Computed values

Calculations on the ligand transfer F* + HCOOH → HCOO* + HF, which hands HCOO to a top Zn atom (originally bonded to 5 F) on ZnF₂ (110) surface (surface area of 1.65 nm² per cell) with r²SCAN+rVV10 (remark: this method missed its lab check on barriers) yield an activation barrier (from the adsorbed state) of 0.83 eV, a transition-state energy (relative to the separated reactants) of -0.61 eV and a reverse barrier (from the adsorbed products) of 0.31 eV. Calculations on an O atom (of a hydroxyl; neighbours In at 2.14 Å (which has 5 O), In at 2.15 Å (6 O); H at 1.000 Å; 1.0 Å from the defect) at interstitial H (charge -1; as a hydroxyl; nearest metals In at 2.6 Å, In at 2.7 Å, In at 2.7 Å, In at 3.0 Å and In at 3.1 Å) in amorphous InZnO_x (In/Zn = 5/1) with r²SCAN ΔSCF (remark: a learned potential made the glass; it may ionize in a larger cell; metals trap two of the electrons, and in HSE06 such forms are almost never as stable as charge +1; includes a lasting rearrangement of the glass; without the cell's charged background, about 0.2 eV higher per unit of positive charge) yield a core-level O 1s binding-energy shift (relative to its element's mean in the defect-free film) of 0.27 eV. With DFT (r2SCAN), we obtain for interstitial Rh in H-free amorphous SiOC at 9% C (+1 charge state, Fermi level at the middle of the gap, averaged over supercells using the most stable site in each) (remark: not checked against measurements; the glass is a bond-switching model) a solution energy (against bulk Rh) of 3.23 eV and a solution energy (against a free Rh atom) of -2.18 eV. Calculations on the TiN/o-Hf₀.₅Zr₀.₅O₂/TiN stack in short circuit ((001)-oriented Pca2_1 film, Ti-terminated (111) electrodes) (8 cation planes thick, ordered alloy, rock-salt TiN strained to fit the film, abrupt single-domain model, polarization counted from cubic fluorite, with Ti in place of all the outermost cations at its top interface) with TASK on r²SCAN+rVV10 geometries (remark: not checked against measurements; sensitive to spin; electrons in the film probably pin an interface's barrier; such voltages were far off in lab checks, mostly with the wrong sign) yield a built-in voltage (top electron barrier minus bottom, at zero displacement field) of 0.34 V. Calculations on an S-treated OSi2≡Si dangling bond near the interface of the HfO₂/SiO₂ bilayer on Si(001) (interface 4 (lower Si(001) face in contact with SiO₂), 0.5 Å into the Si) with DFT (r2SCAN) (remark: one site in one model; a lower structure may be missing; the passivant also bonds to other atoms; its rebonding leaves an atom further out short of a bond; its depth differs with its charge; the same calculation in HSE06 missed its lab check) yield a transition level above valence band of Si (0/-1) of 0.08 eV. Calculations on a C atom (bonded to H, O and 2 C; one of 4 alike) of intact adsorbed Ti(OiPr)4 on clean cubic TaN(100) in a distorted geometry (0.65 nm⁻² coverage) with r²SCAN on r²SCAN+rVV10 geometries (remark: the thin slab distorts; the surface is metastable, as it has a lower form) yield a Bader charge of C (ground state) of 0.59 e and a range of the initial-state C 1s shifts over the like atoms (highest less lowest) of 0.10 eV. With hybrid DFT (HSE06), we obtain for La_Al–C_Al in alpha-alumina (charge 0, spin 1/2, about C1 symmetry, nucleus: O with 1 C at 1.34 Å, 2 Al at 1.90 to 2.10 Å and 1 La at 2.19 Å, 1.34 Å from the atom with the most spin) a principal ¹⁷O hyperfine value (smallest in size) of -22.8 MHz, a principal ¹⁷O hyperfine value (middle in size) of -23.9 MHz, a principal ¹⁷O hyperfine value (largest in size) of -64.3 MHz and a core-polarization part of the isotropic ¹⁷O hyperfine coupling of 8.59 MHz. With HISS, we obtain for a missing oxygen atom near the interface of o-Hf₀.₅Zr₀.₅O₂(100) on a-SiO₂ (depth into orthorhombic Hf₀.₅Zr₀.₅O₂ from interface 2: 1.8 Å) (remark: one site in one model; shallow levels aren't counted) a stable charge with the Fermi level at the VBM of orthorhombic Hf0.5Zr0.5O2 of 2 e and a stable charge with the Fermi level at the CBM of orthorhombic Hf0.5Zr0.5O2 of -2 e. Calculations on an m-Hf₀.₅Zr₀.₅O₂ (-111) slab in vacuum (P21/c, 6 cation layers) (Hf and Zr in alternate planes, bare, doped with 2 Lu for Hf and 1 O vacancy per 44 Å² cell, dopants in the middle layers) with PBEsol on r²SCAN+rVV10 geometries (remark: not checked against measurements) yield a solution energy (taking up bixbyite Lu2O3 and giving off monoclinic HfO2) of 0.664 eV per Lu and a magnitude of the change on doping in the vacuum-level step of 0.00 eV. With r²SCAN ΔSCF on HSE06 geometries, we obtain for a Ge atom (bonded to 2 Si at 2.40 Å and 2 Ge at 2.43 to 2.44 Å; 3.9 Å from the defect's centre; 4.9 Å into the Si0.5Ge0.5 from the interface) at a Si vacancy (charge 0; 2.1 Å into the Si0.5Ge0.5 from the interface) in a stack of heteroepitaxial Si₀.₅Ge₀.₅ on Si(001) constrained to the substrate's in-plane lattice constant (remark: atoms' shifts narrowly missed their lab check; one small model of the interface) a core-level Ge 2p binding-energy shift (relative to the mean line inside the Si0.5Ge0.5 without the defect) of -0.08 eV. With DD-PBE0 on HSE06 geometries, we obtain for P on Si's site next to a vacancy of C in 3C-SiC in F-43m (3C polytype, charge +2, spin 1/2, about C3v symmetry, nucleus: P with 3 C at 1.82 Å, part of the defect and with the most spin) a net spin on the atom (in its Voronoi cell) of 0.328 electrons. Calculations on heavily doped GaSb (F-43m) with 3.12% substitution of Sb by N ([N] = 5.5×10²⁰ cm⁻³) (neutral impurity centers of point symmetry -43m, periodically repeated, lattice vectors from the r2SCAN+rVV10 pristine crystal) with DFT (r2SCAN) (remark: not checked against measurements) yield a mean nearest-neighbor distance of N of 2.097 Å, a displacement of N from the lattice site of 0.00 Å and a mean nearest-neighbor distance of the replaced atom in the undoped host of 2.643 Å.